Simulation summary

CoNi2Si6 (space group Immm), biaxially strained by -1.5% in the (001) plane by DFT-LDA → volume 12.3 Å³/atom